Within PBE+D3(BJ), ordered W0.5Mo0.5S1.5Se0.5 in P3m1 is found to have a calculated bandgap of 0.68 eV.
NiCoRu2Si8 in Cm (-2% uniaxial strain parallel to [001]) was studied in revTPSS, where its calculated bandgap equals 0.00 eV.
ordered Si0.5Ge0.125Sn0.375 in P2 was studied in vdW-DF, where its calculated bandgap equals 0.00 eV.
Within GW (G0W0@PBE), t-HfO2 (+2% uniaxial strain parallel to [001]) is found to have a calculated bandgap of 6.29 eV. As measured, unstrained HfO2 (phase not stated) has a band gap of 5.68 eV.